Simulation summary

rev-vdW-DF2 predicts that the reaction MoBr2* → MoBr* + Br* on Mo/Si-terminated tetragonal MoSi2(110) (remark: this method puts whole depositions too far uphill) has an energy of reaction with all species adsorbed separately of 0.61 eV.
PBEsol on r2SCAN geometries gives Zn migration by the vacancy mechanism in Ru2Al3 (I4/mmm) (on Ru's site, paired with a vacancy of Ru, rich limits set by the pure elements or spontaneous vacancies, ignoring other compounds) (remark: the same calculation in r2SCAN missed its lab check; an upper bound; diffusion in real samples may be far faster) an activation energy of diffusion with equilibrium vacancies, Ru-rich of 5.34 eV and an activation energy of diffusion with equilibrium vacancies, Al-rich of 3.67 eV.
HSE06 at r2SCAN's lattice predicts that the vacancy-Al pair (Va_Ga–Al_Ga) in indium gallium zinc oxide (P2/m, #10) (Ga and Zn ordered in rows, charge -3, C1 symmetry, local vibrational mode: the 2nd highest of 2 found about its light atoms, mostly of atoms other than the defect's Al) (remark: its lab check passed, but had no case like this; may lie within the host's longitudinal optical band) has a harmonic wavenumber of 721 cm^-1.
LAK on r2SCAN geometries predicts that a Zn atom (bonded to 5 O; to 4 O without the defect; 2.58 Å from the defect) at interstitial H (charge -1; as a hydroxyl; nearest metals In at 2.4 Å, In at 2.5 Å, Zn at 2.6 Å, Zn at 2.8 Å and In at 3.0 Å) in amorphous indium-zinc oxide (1:3 In:Zn) (remark: such values missed their lab check; a learned potential made the glass; it may ionize in a larger cell; metals trap two of the electrons, and in HSE06 such forms are almost never as stable as charge +1) has a C_Q(⁶⁷Zn) of -22.6 MHz.